Computed values

We ran LDA (VWN) on trigonal iridium ditelluride (space group P-3m1, No. 164) (+1.5% (11-20) biaxial strain) and found that its average DOS within approximately ±0.2 eV of the Fermi level is 0.588 states/eV per atom and its mean carrier speed at the Fermi energy is 5.458 10⁵ m/s.
We ran PBE on tetragonal LaVZn2 (space group P4/mmm, No. 123) (keeping the LaMnZn2 lattice) (remark: doubtful) and found that its average DOS within approximately ±0.2 eV of the Fermi level is 1.053 states/eV per atom.
We ran r2SCAN on cubic IrPt (space group Pm-3m, No. 221) and found that its average DOS within approximately ±0.2 eV of the Fermi level is 1.450 states/eV per atom, its mean carrier speed at the Fermi energy is 3.812 10⁵ m/s and its energy difference ΔE with respect to the Cmmm phase is 201.5 meV per atom.
We ran PBE on orthorhombic C2Ge2HfSi3 (space group Cmm2, No. 35) and found that its average DOS within approximately ±0.2 eV of the Fermi level is 0.278 states/eV per atom.
When alpha-nickel sulphide is calculated with PBE+D2, the average DOS within approximately ±0.2 eV of the Fermi level is 0.640 states/eV per atom.
We ran PW91 on tetragonal Al2NiRu (space group P4/mmm, No. 123) and found that its average DOS within approximately ±0.2 eV of the Fermi level is 0.357 states/eV per atom and its mean carrier speed at the Fermi energy is 5.237 10⁵ m/s.
When In (space group I4/mmm) is calculated with PBE+D3, the average DOS within approximately ±0.2 eV of the Fermi level is 0.452 states/eV per atom, the mean carrier speed at the Fermi energy is 14.74 10⁵ m/s, the shear modulus (VRH average) is 4.60 GPa, the modulus of elasticity (Hill average) is 13.27 GPa, the C11 is 47.24 GPa and the C12 is 33.61 GPa. When it is measured, the shear modulus is 3.68 GPa (A6), the Young's modulus is 10.49 GPa (polycrystal, 298 K), the C11 is 45.3 GPa (tetragonal, single crystal) and the C12 is 40.06 GPa (bct, single crystal, 300 K).
When orthorhombic GaPt2Sb (space group Pmn21, No. 31) (-1.2% (001) biaxial strain) is calculated with PBEsol, the average DOS within approximately ±0.2 eV of the Fermi level is 0.264 states/eV per atom, the elastic strain energy is 3.249 meV per atom and the average in-plane normal stress (+ tensile, − compressive) is -2.395 GPa.
We ran PBEsol on hexagonal rubidium graphite (space group P6/mmm, No. 191) (+3% (0001) biaxial strain) and found that its average DOS within approximately ±0.2 eV of the Fermi level is 0.224 states/eV per atom, its elastic strain energy is 45.43 meV per atom and its average in-plane normal stress (+ tensile, − compressive) is 17.95 GPa.
We ran PBEsol on TaNb2C3 (space group Immm) and found that its average DOS within approximately ±0.2 eV of the Fermi level is 0.328 states/eV per atom.
When MoSiC2 (space group P63mc) is calculated with AM05+SOC, the average DOS within approximately ±0.2 eV of the Fermi level is 0.449 states/eV per atom.
We ran r2SCAN on Hf3TiN2 (space group Amm2) and found that its average DOS within approximately ±0.2 eV of the Fermi level is 0.406 states/eV per atom.
We ran LDA on famatinite (Cu3S4Sb) (+3% (100) biaxial strain) and found that its average DOS within approximately ±0.2 eV of the Fermi level is 0.300 states/eV per atom, its elastic strain energy is 9.013 meV per atom and its average in-plane normal stress (+ tensile, − compressive) is 2.511 GPa.
We ran PBE on hexagonal AsMnRu (space group P-62m, No. 189) (P = 3 GPa) and found that its average DOS within approximately ±0.2 eV of the Fermi level is 0.424 states/eV per atom, its electron spin polarization in an energy window around EF is -38.40 % and its largest local spin magnetic moment μ_spin is 3.978 Bohr magnetons.
When tetragonal AlBi4CdSr2 (space group I-4m2, No. 119) (-4.5% (001) biaxial strain) is calculated with PBE, the average DOS within approximately ±0.2 eV of the Fermi level is 0.364 states/eV per atom, the elastic strain energy is 32.42 meV per atom and the average in-plane normal stress (+ tensile, − compressive) is -3.457 GPa.
When tetragonal BaNb2O6Sr (space group P4/mmm, No. 123) is calculated with LDA, the average DOS within approximately ±0.2 eV of the Fermi level is 0.257 states/eV per atom.
When a two-dimensional (2D) nanosheet of Se4SnTi is calculated with rSCAN (remark: doubtful), the average DOS within approximately ±0.2 eV of the Fermi level is 0.179 states/eV per atom.
We ran AM05 on orthorhombic Nb2W3 (space group Fmmm, No. 69) (ε_biax = +3% in the (001) plane, all other strains zero) and found that its average DOS within approximately ±0.2 eV of the Fermi level is 0.566 states/eV per atom, its elastic strain energy is 51.06 meV per atom and its average in-plane normal stress (+ tensile, − compressive) is 15.55 GPa.
We ran PBEsol on LaNi2Ge2 (space group I4/mmm) (+0.5% uniaxial strain along [001]) and found that its average DOS within approximately ±0.2 eV of the Fermi level is 0.801 states/eV per atom, its elastic strain energy is 0.189 meV per atom and its uniaxial tensile stress (negative in compression) is 0.502 GPa.
When orthorhombic O6Sb2ScTi (space group Pmm2, No. 25) is calculated with r2SCAN, the average DOS within approximately ±0.2 eV of the Fermi level is 0.223 states/eV per atom, the electron spin polarization in an energy window around EF is 70.25 % and the largest local spin magnetic moment μ_spin is 0.494 Bohr magnetons.
We ran PBEsol on Pd2SiGe (space group P21) (-2% uniaxial strain along [010]) (remark: doubtful: it relaxed to a cell whose proportions differ from the given one's by over 8%) and found that its average DOS within approximately ±0.2 eV of the Fermi level is 0.306 states/eV per atom, its elastic strain energy is 2.731 meV per atom and its uniaxial tensile stress (negative in compression) is -2.982 GPa.
When tetragonal C2VZr (space group P4/mmm, No. 123) (keeping the HfZrC2 lattice) is calculated with PBEsol, the average DOS within approximately ±0.2 eV of the Fermi level is 0.587 states/eV per atom, the mean carrier speed at the Fermi energy is 3.457 10⁵ m/s and the largest local spin magnetic moment μ_spin is 0.001 Bohr magnetons.
We ran PBEsol on cubic CoNiSi (space group F-43m, No. 216) and found that its average DOS within approximately ±0.2 eV of the Fermi level is 1.462 states/eV per atom, its mean carrier speed at the Fermi energy is 2.077 10⁵ m/s, its electron spin polarization in an energy window around EF is -59.47 % and its largest local spin magnetic moment μ_spin is 0.973 Bohr magnetons.
When W5Mo2 (space group Fmmm) (+3.6% uniaxial strain along [010]) is calculated with LDA (VWN), the average DOS within approximately ±0.2 eV of the Fermi level is 0.559 states/eV per atom.